Calculated properties

## Mo₃ReS₈ [Pm, monoclinic], under biaxial strain of -0.8% in the (001) plane
PBE+D3(BJ) results
volume: 16.9 Å³ per atom

## ordered W$_{0.5}$Mo$_{0.5}$O$_2$ [P$\bar{6}$m2], -1% (0001) biaxial strain
PBE+D3(BJ) results
volume: 11.3 Å³ per atom

## La2YAl3O9 [Cmmm], +1.6% biaxial strain in the (001) plane
MACE-MPA-0 (machine-learned potential) results
volume: 11.0 Å³ per atom

## BSb (boron antimonide) [P6$_3$/mmc]
LDA results
volume: 22.3 Å³ per atom